In2AsP [P-4m2], carriers: electrons; HSE06 with spin-orbit coupling where it matters, at 300 K; density-of-states mass of the electrons in HSE06 0.05 mₑ
ZnSn(BO3)2 [R-3]; r²SCAN; bulk modulus 170 GPa
Na2PdS2 [Cmc21]; HSE; calculated band gap 2.02 eV
PrMg2Ni8Pd [R-3m]; r²SCAN (remark: 4f moments left out); largest atomic moment 0.48 μB; magnetisation 0.23 T; size of the spin polarisation at Fermi level 55 %; lead of parallel spins over the best other order 5 meV per magnetic atom
Ta2V3Os [P6_3/mmc], (20-21)-oriented surface; r²SCAN; surface energy 3.29 J/m²
La2InO2 [I4/mmm]; GGA-PBEsol; density 6.16 g/cm³; energy above competing phases 53 meV/atom; states at Fermi level 0.28 per eV per atom
SrAl2Ge2 [P-3m1]; HSE; calculated band gap 0.00 eV
Ga2Se5 [C2], (10-1)-oriented surface; r2SCAN+rVV10; surface energy 0.18 J/m²
Ta18AlGe11 [C2]; r²SCAN; density 13.72 g/cm³; energy above competing phases 80 meV/atom; cohesive energy 6.65 eV/atom; states at Fermi level 0.55 per eV per atom
LiGd5 [Pmma]; r²SCAN; energy of formation 0.08 eV per atom
La3Ga5SnO14 [P321]; r2SCAN+rVV10; shear modulus 48 GPa; Young's modulus 130 GPa
Bi2Mg4O9 [P-3c1], In-on-Bi substitution; the study of a defect (r2SCAN, against HSE06's band edges); defect's formation energy in mid-gap, under the growth that favours it 3.06 eV
Fe6AlSn [P4/mmm], (211)-oriented surface; r²SCAN; surface energy 2.01 J/m²
Ag16Be8HfSi7Te32 [I-4]; HSEsol; calculated band gap 1.77 eV
Y8TiN6 [R-3]; r2SCAN+rVV10; density 5.36 g/cm³; energy above competing phases 133 meV/atom; cohesive energy 6.07 eV/atom
Sr2YSbO6 [P2_1/c], (11-3)-oriented surface; r²SCAN; surface energy 1.35 J/m²
Ba3SiS5 [Pnma], K-on-Ba substitution; r2SCAN+rVV10, against HSE06's band edges; defect's deepest level, from the nearer band edge 0.86 eV; dopant acceptor level above the valence-band top 0.86 eV
beta-K2CrO4, (010)-oriented surface, no spin; r2SCAN+rVV10; surface energy 0.42 J/m²
ScHf5N6 [C2/m]; r²SCAN; energy of formation -1.97 eV per atom
Ba3MgTa2O9 [P-3m1], neutral Ta vacancy defect; r²SCAN; change of the net moment by a vacancy 1 μB
KLaS2 [R-3m], gap: HSE06, wavelength: 589, thickness: 500; r2SCAN with independent particles and HSE06's gap; spread of the onset of absorption between polarisations 0.05 eV; absorption coefficient at 589 nm 0.00 per μm; limiting solar efficiency of a film 500 nm thick 0.2 %; electronic permittivity by independent particles 4.48; Abbe number 15.1
Zr3FeN [Cmcm]; r²SCAN; largest atomic moment 2.10 μB; magnetisation 0.00 T; size of the spin polarisation at Fermi level 0.00 %; lead of parallel spins over the best other order -73 meV per magnetic atom
MgCd7Al8Sb8Te8 [P1]; HSEsol; energy of formation -0.41 eV per atom
VO(SeO3) [P2_1/c]; HSE; volume 13.5 Å³ per atom